PtPo (R-3m)
functional: HSE06
calculated E_g: 0.0 eV

Zr-Pt-Al compound ZrPtAl5 (P4/mmm)
functional: r2SCAN
average partial charge on zirconium by Bader partitioning: 0.93 e
average partial charge on platinum by Bader partitioning: -4.55 e
average partial charge on aluminum by Bader partitioning: 0.72 e